HSE run on cubic yttrium(III) oxide, interstitial H complexed with interstitial H, charge -1, spin 1/2, about C3 symmetry, nucleus: Y with 6 O at 2.27 to 2.31 Å, 4.36 Å from the atom with the most spin, mean of 3 alike (remark: this charge is never the stable one; the isotropic part lacks core polarization) finished: isotropic part of the ⁸⁹Y hyperfine tensor = -2.85 MHz, anisotropic ⁸⁹Y hyperfine parameter b (A∥ = a + 2b) = -0.44 MHz